When an O atom (bonded to 2 In and 1 Ga; 3.09 Å from the defect) at interstitial H (charge +1; as a hydroxyl; nearest metals Ga at 2.3 Å, In at 2.8 Å, In at 2.9 Å, In at 3.2 Å and In at 3.3 Å) in a-InGaZnO₄ (low density, 5.53 g/cc) is calculated with r²SCAN (remark: not checked against measurements; a learned potential made the glass; without the cell's charged background, about 0.2 eV higher per unit of positive charge; with the core hole its sign may differ), the O 1s XPS binding energy shift (initial-state approximation) referenced to the mean of all O sites in the defect-free film is -0.08 eV and the initial-state chemical shift of the O 1s XPS binding energy from the same atom's defect-free value is 0.15 eV.